DFT results

HSE06 hybrid DFT predicts that the (10-10) surface of ZrNi2Si [P63/mmc] (3.4 Å film) has a computed VBM–CBM gap of 0.00 eV.
HSE06 hybrid DFT predicts that Pd2Ge2S4TeSe [Cm] has a computed VBM–CBM gap of 1.86 eV.
HSE03 predicts that the (001) surface plane of scandium platinum germanide (ScPtGe) [Pnma] (film 14.8 angstroms in thickness) has a computed VBM–CBM gap of 0.00 eV.
WC predicts that scandium copper silicide (Sc3Cu4Si2) [P-62m] has a computed VBM–CBM gap of 0.00 eV.
r2SCAN+D3(BJ) gives the (010) surface plane of Y2Rh2Zn intermetallic [Immm] (film 11.6 angstroms in thickness) a computed VBM–CBM gap of 0.00 eV.
HSE06 hybrid DFT predicts that the (110) surface plane of Mg2ZrRh intermetallic [P4mm] (film 9.2 angstroms in thickness) has a computed VBM–CBM gap of 0.00 eV.
r2SCAN+rVV10 gives the (110) surface plane of RhPdZnGa intermetallic [P4mm] (film 6.4 angstroms in thickness) a computed VBM–CBM gap of 0.00 eV.
PBE0 predicts that cesium lithium antimonide (Cs2LiSb) [Cmcm] has a computed VBM–CBM gap of 2.12 eV.
HISS+SOC gives a sheet of copper hafnium selenide (Cu2HfSe3) [P21/m] (1L nanosheet) a computed VBM–CBM gap of 1.44 eV.
evGW@r2SCAN predicts that Cd2SiGePAs3 [P1] has a computed VBM–CBM gap of 1.32 eV.
HISS predicts that the (110) surface of LaLu2AlO6 [Pmn21] (9.3 Å film) has a computed VBM–CBM gap of 4.20 eV.
vdW-DF-C09 gives the (11-20) surface of Ba2MgAu [R3m] (19.0 Å film) a computed VBM–CBM gap of 0.00 eV.
evGW0@r2SCAN gives BaAu2SnSe2S2 [C2] a computed VBM–CBM gap of 2.17 eV.
HSEsol gives the (010) surface plane of indium gallium aluminum antimonide (InGaAl3Sb5) [Imm2] (film 4.4 angstroms in thickness) a computed VBM–CBM gap of 1.65 eV.
HISS+SOC gives Cd2HgO3 [Imm2] a computed VBM–CBM gap of 0.96 eV.
BEEF-vdW gives Zr2CuAu3 intermetallic [P4mm] a computed VBM–CBM gap of 0.00 eV.